{"compound": "GaCu2Y2", "space_group": "Immm, #71", "method": "r2SCAN", "mean Bader basin volume (Y) [Å³]": 16.9, "mean Bader basin volume (Cu) [Å³]": 20.2, "mean Bader basin volume (Ga) [Å³]": 23.6}
{"compound": "Tl5At2Cl3", "space_group": "C2/m, #12", "method": "r2SCAN+rVV10", "mean Bader basin volume (Tl) [Å³]": 32.6, "mean Bader basin volume (At) [Å³]": 53.1, "mean Bader basin volume (Cl) [Å³]": 32.8}
{"compound": "PtSeO3", "space_group": "P2_1/m, #11", "method": "r2SCAN+rVV10", "mean Bader basin volume (Pt) [Å³]": 20.7, "mean Bader basin volume (Se) [Å³]": 14.8, "mean Bader basin volume (O) [Å³]": 12.4}
{"compound": "InCaBa2Te5", "space_group": "Cmc2_1, #36", "method": "r2SCAN+rVV10", "mean Bader basin volume (Ba) [Å³]": 28.5, "mean Bader basin volume (Ca) [Å³]": 14.8, "mean Bader basin volume (In) [Å³]": 23.3, "mean Bader basin volume (Te) [Å³]": 46.3}
{"compound": "HfMgSc", "space_group": "P4/nmm, #129", "method": "r2SCAN", "mean Bader basin volume (Sc) [Å³]": 15.7, "mean Bader basin volume (Mg) [Å³]": 24.8, "mean Bader basin volume (Hf) [Å³]": 28.4}
{"compound": "In4MgSc5", "space_group": "Pmmm, #47", "method": "r2SCAN", "mean Bader basin volume (Sc) [Å³]": 14.6, "mean Bader basin volume (Mg) [Å³]": 18.9, "mean Bader basin volume (In) [Å³]": 32.5}
{"compound": "Rb3AlF7", "space_group": "P4/mbm", "method": "r2SCAN", "mean Bader basin volume (Rb) [Å³]": 24.9, "mean Bader basin volume (Al) [Å³]": 3.0, "mean Bader basin volume (F) [Å³]": 15.3}
{"compound": "PdNb2S6", "space_group": "C2/m, #12", "method": "r2SCAN+rVV10", "mean Bader basin volume (Pd) [Å³]": 17.1, "mean Bader basin volume (Nb) [Å³]": 11.7, "mean Bader basin volume (S) [Å³]": 22.4}
{"compound": "Co3GeN", "space_group": "Cmcm, #63", "method": "r2SCAN", "mean Bader basin volume (Co) [Å³]": 9.9, "mean Bader basin volume (Ge) [Å³]": 13.7, "mean Bader basin volume (N) [Å³]": 8.0}
{"compound": "Sr3LaBiCu2HgO10", "space_group": "P1", "method": "r2SCAN+U", "mean Bader basin volume (Sr) [Å³]": 16.3, "mean Bader basin volume (La) [Å³]": 17.7, "mean Bader basin volume (Bi) [Å³]": 15.4, "mean Bader basin volume (Cu) [Å³]": 8.4, "mean Bader basin volume (Hg) [Å³]": 23.2, "mean Bader basin volume (O) [Å³]": 13.3}
{"compound": "SrWF5", "space_group": "C2/c", "method": "r2SCAN+U", "mean Bader basin volume (Sr) [Å³]": 17.1, "mean Bader basin volume (W) [Å³]": 14.9, "mean Bader basin volume (F) [Å³]": 17.1}
{"compound": "huntite CaMg3C4O12", "method": "r2SCAN", "mean Bader basin volume (Ca) [Å³]": 12.1, "mean Bader basin volume (Mg) [Å³]": 4.7, "mean Bader basin volume (C) [Å³]": 2.8, "mean Bader basin volume (O) [Å³]": 13.8}
{"compound": "C13H17BrN2O", "space_group": "P21", "method": "r2SCAN+rVV10", "mean Bader basin volume (C) [Å³]": 9.2, "mean Bader basin volume (H) [Å³]": 6.4, "mean Bader basin volume (O) [Å³]": 14.3, "mean Bader basin volume (N) [Å³]": 13.4, "mean Bader basin volume (Br) [Å³]": 40.5}
{"compound": "Ba3MnSb2O9", "space_group": "P-3m1", "method": "r2SCAN+U", "mean Bader basin volume (Ba) [Å³]": 21.6, "mean Bader basin volume (Mn) [Å³]": 9.3, "mean Bader basin volume (Sb) [Å³]": 9.0, "mean Bader basin volume (O) [Å³]": 13.1}
{"compound": "Ag4Au3Ge", "space_group": "Immm", "method": "r2SCAN", "mean Bader basin volume (Ag) [Å³]": 16.5, "mean Bader basin volume (Au) [Å³]": 19.4, "mean Bader basin volume (Ge) [Å³]": 16.4}
{"compound": "Rb2CeCuCl8", "space_group": "P-1", "method": "r2SCAN+U+rVV10", "mean Bader basin volume (Rb) [Å³]": 27.4, "mean Bader basin volume (Ce) [Å³]": 17.7, "mean Bader basin volume (Cu) [Å³]": 11.8, "mean Bader basin volume (Cl) [Å³]": 32.8}
{"compound": "RhZr5Sb3", "space_group": "P6_3/mcm, #193", "method": "r2SCAN", "mean Bader basin volume (Zr) [Å³]": 16.0, "mean Bader basin volume (Rh) [Å³]": 21.7, "mean Bader basin volume (Sb) [Å³]": 29.6}
{"compound": "InCo4Y4", "space_group": "C2/m, #12", "method": "r2SCAN", "mean Bader basin volume (Y) [Å³]": 17.1, "mean Bader basin volume (Co) [Å³]": 22.4, "mean Bader basin volume (In) [Å³]": 25.8}
{"compound": "Zn3Pd2Ti3", "space_group": "Immm, #71", "method": "r2SCAN", "mean Bader basin volume (Ti) [Å³]": 11.5, "mean Bader basin volume (Pd) [Å³]": 17.8, "mean Bader basin volume (Zn) [Å³]": 16.6}
{"compound": "anapaite (Ca2Fe(PO4)2·4H2O)", "method": "r2SCAN+U", "mean Bader basin volume (Ca) [Å³]": 12.0, "mean Bader basin volume (Fe) [Å³]": 9.9, "mean Bader basin volume (H) [Å³]": 1.5, "mean Bader basin volume (P) [Å³]": 2.8, "mean Bader basin volume (O) [Å³]": 15.2}
{"compound": "VBi2O5", "space_group": "Ama2, #40", "method": "r2SCAN+U", "mean Bader basin volume (Bi) [Å³]": 18.4, "mean Bader basin volume (V) [Å³]": 8.5, "mean Bader basin volume (O) [Å³]": 13.4}
{"compound": "Rh3Ni2Ca", "space_group": "P6/mmm, #191", "method": "r2SCAN", "mean Bader basin volume (Ca) [Å³]": 12.7, "mean Bader basin volume (Ni) [Å³]": 12.7, "mean Bader basin volume (Rh) [Å³]": 18.2}
{"compound": "CuK4CsSb2", "space_group": "R-3m, #166", "method": "r2SCAN+rVV10", "mean Bader basin volume (Cs) [Å³]": 39.6, "mean Bader basin volume (K) [Å³]": 24.7, "mean Bader basin volume (Cu) [Å³]": 29.3, "mean Bader basin volume (Sb) [Å³]": 61.5}
{"compound": "Pt8MgSr3", "space_group": "R3m, #160", "method": "r2SCAN", "mean Bader basin volume (Sr) [Å³]": 16.4, "mean Bader basin volume (Mg) [Å³]": 7.2, "mean Bader basin volume (Pt) [Å³]": 21.8}